First-principles data

Compound	Theory	Remark	Ideal work of separation (unrelaxed) [J/m²]	Height of the monolayer above the substrate surface [angstrom]	Work function Φ of the contact [eV]	VL shift on addition of the two-dimensional layer [eV]
Ni(100)–monolayer GeS interface	r2SCAN+rVV10	the sheet didn't stay whole	4.148	1.546	5.040	-0.412